HSE06 gives the (Nb_Zr–Ga_Zr) defect complex in monoclinic ZrO2 (charge +1, spin 1/2, about C1 symmetry, nucleus: Zr with 7 O at 2.04 to 2.27 Å, 2.27 Å from the atom with the most spin) (remark: a lower, rearranged state exists; the isotropic part is numerically unsure by about 3 MHz; the isotropic part lacks core polarization) an A(⁹¹Zr) principal value (smallest in magnitude) of 8.55 MHz, a zirconium-91 principal hyperfine coupling (intermediate in magnitude) of 9.26 MHz and a largest-magnitude principal value of the ⁹¹Zr hyperfine tensor of 10.8 MHz.